Calculated properties

1. TaNbO5 [Pmc21, no. 26], N_O (next to 1 Nb and 2 Ta), substituted fraction x = 1/20: PBEsol substitution energy 4.4 eV
2. YSc4N5 [R-3m, no. 166], O_N (site 1 of 3), substituted fraction x = 1/15: PBEsol substitution energy -3.2 eV
3. 4H-SnS2 [P63mc], P substituting for S (site 1 of 2), 1 in 16: vdW-DF (remark: doubtful: it includes the strain energy of another functional's geometry) substitution energy 2.3 eV
4. VW2NbS8 [Pmm2, no. 25], Cl_S (site 3 of 4), substituted fraction x = 1/16: MACE-MPA-0 (machine-learned potential) (remark: doubtful: it includes the strain energy of another functional's geometry) substitution energy 0.9 eV
5. SrCu2O2 [Fddd], Ag substituting for Sr, 1 in 6: PBE substitution energy 5.1 eV
6. Ba3P [P-31m, no. 162], Sr_Ba, substituted fraction x = 1/18: MACE-MPA-0 (machine-learned potential) substitution energy 0.0 eV
7. NbW2CN2 [P-6m2, no. 187], O_N, substituted fraction x = 1/8: PBEsol substitution energy 0.1 eV
8. ordered Sn0.5Si0.5O2 [Cmmm, no. 65], Cl_O (3-fold site), substituted fraction x = 1/16: PBEsol substitution energy 6.1 eV
9. rutile VO2, In_V, substituted fraction x = 1/8: LAK (remark: doubtful: it includes the strain energy of another functional's geometry) substitution energy 3.0 eV
10. ZnIn2S4 [I41/amd, no. 141], Li_Zn, substituted fraction x = 1/4: PBEsol substitution energy 0.1 eV
11. CdGeO3 [R-3c, no. 167], Sb_Ge, substituted fraction x = 1/8: r2SCAN substitution energy 1.7 eV
12. MnSe [R-3m], Sb substituting for Mn, 1 in 14: PBEsol (remark: doubtful: it includes the strain energy of another functional's geometry) substitution energy 1.6 eV
13. In2GaN3 [P63mc, no. 186], S_N (next to 1 Ga and 3 In), substituted fraction x = 1/18: PBE (remark: doubtful: it includes the strain energy of another functional's geometry) substitution energy 0.2 eV
14. RuCoAl2 [Fm-3m, no. 225], Cd_Al, substituted fraction x = 1/16: SevenNet-l3i5 (machine-learned potential) substitution energy 3.0 eV
15. C15 YNi2, Rh_Ni, substituted fraction x = 1/16: PET-OMat-S (machine-learned potential) substitution energy -0.6 eV
16. Ti2NbAl9 [C2/m, no. 12], Hg_Al (site 1 of 4), substituted fraction x = 1/18: PET-OMat-S (machine-learned potential) substitution energy 1.4 eV
17. PtSTe [P3m1, no. 156], Sb_Te, substituted fraction x = 1/9: PET-MAD-S 1.6 (machine-learned potential) (remark: doubtful: it relaxed to a cell whose proportions differ from the given one's by over 8%) substitution energy -0.1 eV
18. Co4GeSi3 [R3], Zn substituting for Co (next to 6 Co, 1 Ge and 6 Si), 1 in 16: PBE (remark: doubtful: it includes the strain energy of another functional's geometry) substitution energy 2.3 eV
19. CaIn2O4 [I41/amd], Sc substituting for Ca, 1 in 4: MACE-MPA-0 (machine-learned potential) substitution energy -0.6 eV
20. BiSbTe3 [R3m, no. 160], Ti_Bi, substituted fraction x = 1/7: LDA (remark: doubtful: it includes the strain energy of another functional's geometry) substitution energy -0.5 eV
21. YCoGa5 [P4/mmm, no. 123], Ni_Co, substituted fraction x = 1/4: MACE-MPA-0 (machine-learned potential) substitution energy 0.0 eV
22. MgFeB4 [P6/mmm, no. 191], In_Mg, substituted fraction x = 1/4: PET-OMat-S (machine-learned potential) substitution energy 2.5 eV
23. PbSiGe2 [P-4m2, no. 115], B_Si, substituted fraction x = 1/8: PBE (remark: doubtful: it includes the strain energy of another functional's geometry) substitution energy 1.0 eV
24. In2GaAl3N6 [P31m, no. 157], Zn_In, substituted fraction x = 1/6: PBE+D3 (remark: doubtful: it includes the strain energy of another functional's geometry) substitution energy 0.7 eV
25. NaCu3TiSe4 [P-43m, no. 215], K_Na, substituted fraction x = 1/4: PET-OMat-S (machine-learned potential) substitution energy 0.3 eV
26. Mg4ZnO5 [R-3m], Ag substituting for Mg (site 2 of 2), 1 in 16: PBE (remark: doubtful: it includes the strain energy of another functional's geometry) substitution energy 6.4 eV
27. Cs2LiIrC6N6 [Fm-3m, no. 225], Rb_Cs, substituted fraction x = 1/4: r2SCAN (remark: doubtful: it includes the strain energy of another functional's geometry) substitution energy 0.4 eV
28. Ta2NbSi6 [C222], Zr substituting for Nb, 1 in 4: PBE substitution energy 0.1 eV
29. PbSnSSe [R3m], Bi substituting for Sn, 1 in 7: PET-MAD-S 1.6 (machine-learned potential) substitution energy 0.4 eV
30. ordered Zr0.5Hf0.5S1.5Se0.5 [P3m1, no. 156], Cl_Se, substituted fraction x = 1/4: PET-MAD-S 1.6+D3(BJ) (machine-learned potential) substitution energy -1.1 eV
31. ZnGeP2 [P-4m2], Si substituting for P, 1 in 16: PET-MAD-S 1.6 (machine-learned potential) substitution energy 1.2 eV
32. CuPt-ordered In0.5Ga0.5Sb, Si_In, substituted fraction x = 1/7: PBE (remark: doubtful) substitution energy 0.7 eV